Computed values

We ran LAK on TaNi2Cu (I4/mmm, no. 139) and found that its heat of formation is -0.11 eV per atom.
When CaLa2HfO6 (R3) is calculated with r2SCAN meta-GGA, the heat of formation is -3.66 eV per atom.